Compound; Symmetry; Case; Functional; Remark; Result
HfZrO₄; Pc, monoclinic; oxygen interstitial neighboring an oxygen interstitial, polar orthorhombic phase, Hf and Zr in alternate (001) planes, charge +1, spin 1/2, about C1 symmetry, nucleus: O with 1 O at 1.43 Å, 2 Hf at 2.08 to 2.15 Å and 1 Zr at 2.74 Å, part of the defect, 3.2 Å from the atom with the most spin; HSE06; this charge is never the stable one; "principal ¹⁷O hyperfine value (smallest in size) 1.37 MHz; principal ¹⁷O hyperfine value (middle in size) 1.40 MHz; principal ¹⁷O hyperfine value (largest in size) -14.8 MHz; core-polarization part of the isotropic ¹⁷O hyperfine coupling 4.39 MHz"
CuAu-I ordered InGaAs₂; P-4m2, tetragonal; vacant arsenic site neighboring a vacant gallium site, In and Ga in alternate (001) planes (the real alloy is mostly random), charge 0, atom: In with 3 As at 2.58 to 2.59 Å, 3.1 Å from the defect; r2SCAN; -; "Bader charge of In (ground state) 0.66 e; change in the Bader charge of In (from the perfect crystal) -0.05 e"
N on O's site in amorphous In-Ga-Zn oxide (In:Ga:Zn = 5:1:3); -; charge 0, with N bonded to Zn at 1.98 Å, In at 2.10 Å, In at 2.18 Å, Zn at 2.25 Å; r2SCAN; a learned potential made the glass; Bader charge of that N -1.16 e
gas-phase reaction WHBr4 → WBr3 + HBr; -; -; transition-state theory on PBE0-D3(BJ); "not checked against measurements; the products need a change of spin"; "log10 of the high-pressure rate constant in s⁻¹ (200 °C) -6.9; log10 of the high-pressure rate constant in s⁻¹ (300 °C) -3.2; log10 of the high-pressure rate constant in s⁻¹ (400 °C) -0.6"
gaseous Co(SiCl3); -; name: (trichlorosilyl)cobalt; r2SCAN-D4//ωB97X-D3(BJ); not checked against measurements; "vertical ionization energy 8.39 eV; vertical electron affinity 1.56 eV"
hydroxylated ZrO₂ (monoclinic) (-111), 4.5 bridging OH/nm^2; -; reaction O-H* + HfCl4 → O-HfCl3* + HCl (first ligand exchange), 1.33 nm² surface cell; rev-vdW-DF2//r2SCAN+rVV10; "not checked against measurements; a more strongly bound state lies off this path"; adsorption energy before reaction (negative if bound) -2.70 eV
Re at the Σ3 (112)[1-10] symmetric tilt grain boundary of bcc Mo; -; Γ = 1/0.73 atoms/nm²; RPBE; the same calculation in r2SCAN missed its lab check; segregation energy from a substitutional site in bulk Mo (negative if bound) (most stable site) -0.15 eV
gaseous GaH(NH2)2; -; name: diamidohydridogallium; B2GP-PLYP-D3(BJ)//ωB97X-D3(BJ); "not checked against measurements; the ion is at best metastable"; "adiabatic electron affinity -0.38 eV; anion vertical detachment energy 0.46 eV"